DFT results

When a surface Ti atom (bonded to H and 7 Si, and to C and Ga of the adsorbate; level with the adsorbate-free surface's top heavy atom) beside reacted GaMe3 (split into C2H6Ga (on Si and Ti) and CH3 (on Si and Ti)) on bare C54-TiSi2(001) (coverage 0.64 per nm²) is calculated with r²SCAN+rVV10 (remark: the thin slab distorts; the surface is metastable, as it has a lower form; other products may be lower), the bond length Ti-H is 2.20 Å, the shortest bond length Ti-Si is 2.52 Å, the longest bond length Ti-Si is 2.88 Å, the bond length Ti-C (to the adsorbate) is 2.76 Å and the bond length Ti-Ga (to the adsorbate) is 2.93 Å.